Computed values

cubic V₆PtCd (Pm3̄, No. 200) | MACE-MPA-0 (machine-learned potential) | Voigt–Reuss–Hill shear modulus 50.59 GPa | isotropic Young's modulus in the Voigt–Reuss–Hill (VRH) scheme 136.8 GPa | C11 229.6 GPa | C12 116.8 GPa | C44 47.04 GPa | Poisson's ratio (Voigt–Reuss–Hill average) 0.352
monoclinic TaVC (Cm, No. 8) | PET-OMat-S (machine-learned potential) | Voigt–Reuss–Hill shear modulus 109.0 GPa | isotropic Young's modulus in the Voigt–Reuss–Hill (VRH) scheme 285.5 GPa | Poisson's ratio (Voigt–Reuss–Hill average) 0.310 | longitudinal sound velocity vl (polycrystalline) 6.060 km s⁻¹ | transverse sound velocity vt of the polycrystalline aggregate 3.182 km s⁻¹ | ΘD (elastic) 456.0 K
Au4AgIn (C2/m) | MACE-MPA-0 (machine-learned potential) | Voigt–Reuss–Hill shear modulus 16.66 GPa | isotropic Young's modulus in the Voigt–Reuss–Hill (VRH) scheme 47.47 GPa | Poisson's ratio (Voigt–Reuss–Hill average) 0.425 | longitudinal sound velocity vl (polycrystalline) 2.919 km s⁻¹ | transverse sound velocity vt of the polycrystalline aggregate 1.054 km s⁻¹ | ΘD (elastic) 134.4 K
tetragonal ordered Ga₀.₈Al₀.₂Sb₀.₈As₀.₂ (I4̄m2, No. 119) | LDA | Voigt–Reuss–Hill shear modulus 35.31 GPa | isotropic Young's modulus in the Voigt–Reuss–Hill (VRH) scheme 88.22 GPa | C11 112.3 GPa | C12 21.72 GPa | C13 42.22 GPa